Simulation summary

zinc europium antimonide (Zn2EuSb2) (P-3m1) was studied in r2SCAN, where its volume equals 26.4 Å³ per atom. Within M11-L, SrRhO6Br (P312) (on the lattice of SrRhO6I) is found to have a calculated direct band gap of 1.790 eV. LaPb (Pm-3m) (on the lattice of LaIn) was studied in HSEsol+SOC, where its near-Fermi-level density of states (DOS, window half-width ≈ 0.2 eV) equals 0.997 states/eV per atom, its Fermi velocity averaged over the Fermi surface equals 4.398 10⁵ m/s, its elastic tensor component C11 equals 15.15 GPa, its elastic tensor component C12 equals 90.39 GPa and its elastic tensor component C44 equals -3.70 GPa. Measurements on unstrained AlB2 (P6/mmm) find a density of 3.2 g/cm³. AlB2 (P6/mmm) (+3% uniaxial strain along [11-20]) was studied in r2SCAN, where its crystallographic density Dx equals 3.099 g/cm^3, its nearest-neighbor distance averaged over all atoms equals 1.941 angstrom and its longest center-to-vertex distance in the Al coordination polyhedron equals 2.408 angstrom. Within rMS-RPBEl, Ga5N3PAs (R3m) (remark: doubtful: it includes the strain energy of another functional's geometry) is found to have a heat of formation of -0.07 eV per atom. cesium potassium nickel fluoride (Cs2KNiF6) (Fm-3m) was studied in TPSS, where its magnetic moment per atom equals 0.10 Bohr magnetons per atom. Within RS-DDH, rubidium chromium oxide (Rb3CrO8) (I-42m) (constrained to the K3CrO8 lattice) is found to have a maximum local spin moment of 1.379 μ_B. Mo3AsP2 (R32) (ordered R32 structure with 67% unlike-atom pairs) was studied in PBEsol, where its near-Fermi-level density of states (DOS, window half-width ≈ 0.4 eV) equals 0.424 states/eV per atom. Within HSEsol, SbF3 (Ama2) is found to have a calculated direct band gap of 6.013 eV and a median energy of optical transitions of 8.920 eV. Experiment gives SnO2 (rutile, P42/mnm) a band gap of 3.5 eV. tin oxide (SnO2) (I4/m) was studied in GW (G0W0@r2SCAN), where its calculated E_gap equals 3.85 eV. Within r2SCAN, the Ba-Rh-Zn compound BaRh3Zn2 (P6/mmm) (under biaxial strain of -2.4% in the (0001) plane) (remark: doubtful: the average over energy may be far from the value at the Fermi level itself, and can even change the other way) is found to have a near-Fermi-level density of states (DOS, window half-width ≈ 0.2 eV) of 0.981 states/eV per atom. the Ni-Au-Sn compound NiAu2Sn4 (R-3m) was studied in r2SCAN, where its heat of formation equals -0.09 eV per atom. Within PET-OMat-S (machine-learned potential), CaCuFeGe2 (I-4m2) (remark: not the ground state) is found to have a volume of 17.5 Å³ per atom. the Zr-Ti-Ga-Bi compound Zr3Ti3GaBi2 (P-62m) (ε_biax = +2.4% in the (0001) plane, all other strains zero) was studied in LAK, where its near-Fermi-level density of states (DOS, window half-width ≈ 0.2 eV) equals 0.288 states/eV per atom. Within r2SCAN, the Co-Ni compound Co5Ni (Cmmm) (uniaxially strained by -0.8% along [100]) is found to have a near-Fermi-level density of states (DOS, window half-width ≈ 0.2 eV) of 0.831 states/eV per atom, a spin polarization near the Fermi level of -68.37 %, a maximum local spin moment of 1.976 μ_B, a strain energy Es of 0.262 meV atom⁻¹ and a uniaxial stress σ (positive in tension) of -1.091 GPa. yttrium nickel aluminum germanide (Y3NiAl3Ge2) (P-62m) was studied in BLYP, where its near-Fermi-level density of states (DOS, window half-width ≈ 0.2 eV) equals 0.518 states/eV per atom. Within PET-OMat-S (machine-learned potential), yttrium iridium phosphide (YIrP) (P-6m2) is found to have a volume of 19.0 Å³ per atom. CO2 (Pnma) was studied in HSE06+D3 (remark: doubtful: two programs disagree under rev-vdW-DF2), where its lattice constant b equals 5.291 angstrom. the Fe-Co-Pt compound Fe3Co3Pt2 (P4mm) was studied in EAM (force field) (remark: doubtful: it relaxed to a cell whose proportions differ from the given one's by over 8%), where its compression modulus equals 208 GPa. Within PBEsol, Ca4TaNbO9 (P3c1) is found to have an effective mass of electrons of 3.08 m_0. barium zirconium phosphide (BaZrP2) (R-3m) was studied in SCAN+rVV10, where its heat of formation equals -1.35 eV per atom. Within r2SCAN, Mo3Si4C7 (R3m) (P = 5 GPa) is found to have a volumetric change of -2.101 %. Within HSE06+D3, N (Immm) (P = 4.5 GPa) is found to have a volume of 14.6 Å³ per atom. Within PBEsol, the Fe-Rh-Al compound FeRh2Al3 (P4/mmm) is found to have a near-Fermi-level density of states (DOS, window half-width ≈ 0.2 eV) of 0.562 states/eV per atom, a G_VRH of 122.8 GPa, an E_Hill of 307.5 GPa, an elastic tensor component C11 of 354.9 GPa, an elastic tensor component C12 of 131.0 GPa and an elastic tensor component C13 of 133.4 GPa.